{"formula": "reaction acac* → CH3C(CH)O* + CH3CO* on Co/Si-terminated CoSi2(110)", "case": "acac: acetylacetonate", "xc": "rev-vdW-DF2", "remark": "this method missed its lab check", "activation barrier relative to the adsorbed reactant [eV]": 0.61}
{"formula": "Cl_i in a-In2O3", "xc": "HISS", "remark": "a learned potential made the glass; not checked against measurements; a lower hop is often missed; one hop doesn't show how mobile it is", "σ_site of the lowest single-jump barrier for Cl migration, charge -1 [eV]": 0.60}
{"formula": "gaseous Ni(MeCp)", "case": "name: (methylcyclopentadienyl)nickel", "xc": "G0W0@ωB97X-D3(BJ)//ωB97X-D3(BJ)", "remark": "not checked against measurements", "ionisation energy of occupied level 7, counted from the highest, degenerate levels grouped [eV]": 8.4, "ionisation energy of occupied level 8, counted from the highest, degenerate levels grouped [eV]": 8.6, "ionisation energy of occupied level 9, counted from the highest, degenerate levels grouped [eV]": 8.8, "ionisation energy of occupied level 10, counted from the highest, degenerate levels grouped [eV]": 9.1, "ionisation energy of occupied level 11, counted from the highest, degenerate levels grouped [eV]": 9.3, "ionisation energy of occupied level 12, counted from the highest, degenerate levels grouped [eV]": 9.5}
{"formula": "interstitial oxygen in amorphous indium gallium zinc oxide (In:Ga:Zn = 1:2:1)", "case": "at a site where it rests at charge 0 as a peroxide ion, with O bonded to In at 2.11 Å, Zn at 2.11 Å, and O bonded to Ga at 1.85 Å, In at 2.32 Å", "xc": "HSE06 hybrid DFT", "remark": "a learned potential made the glass; not checked against measurements, and a related check on crystals missed; a single hole may be bound too weakly; one site in one model", "(0/-1) CTL below the CBM [eV]": 1.21, "(0/-1) CTL above the VBM [eV]": 1.65, "(-1/-2) CTL above the VBM [eV]": 1.34}